Computed values

Ba₂Y₂Bi₂S (I4/mmm) | PBEsol | B0: 44 GPa
K₂TlGaF₆ (R-3), substitutional selenium impurity at the fluorine site (SeF), sublattice concentration 1/18 | r2SCAN+rVV10 | total spin moment ms of the cell: 1 μB | largest on-site spin moment: 0.477 μB
ScHf₂ZrN₄ (P2/m), neutral nitrogen vacancy defect (VN) (next to 3 Hf, 1 Sc and 2 Zr), vs. pure elements, 32 atoms/cell | HSE06 (remark: doubtful: it includes the strain energy of another functional's geometry) | defect formation enthalpy ΔHf: 3.50 eV
Y₂ZrRh₃ (P-3m1) | PBEsol | density of states within about 0.4 eV of the Fermi energy: 0.628 states/eV per atom
Mg₂Cd₃S₂Se₃ (Cm) | r2SCAN+SOC (remark: doubtful: it includes the strain energy of another functional's geometry) | ΔEf: -1.09 eV atom⁻¹
Zr₂GaN (P6₃/mmc), substitutional hafnium impurity at the zirconium site (HfZr), sublattice concentration 1/16 | HSE06 | density of states within about 0.4 eV of the Fermi energy: 0.293 states/eV per atom
Sc₂CoNiGa₁₀ (P4/mmm), neutral gallium vacancy defect (VGa) (next to 8 Ga and 4 Sc), vs. pure elements, 28 atoms/cell | r2SCAN+SOC | defect formation enthalpy ΔHf: 1.03 eV
PtNi₄ (I4/m), neutral hydrogen interstitial (Hᵢ), 30 atoms per supercell | HSE06 (remark: doubtful: the cells may be in different spin or electronic states, so their differences needn't come from the stated change) | density of states within about 0.4 eV of the Fermi energy: 0.298 states/eV per atom | spin polarization near EF: -33.59 % | total spin moment ms of the cell: 23.62 μB | largest on-site spin moment: 1.138 μB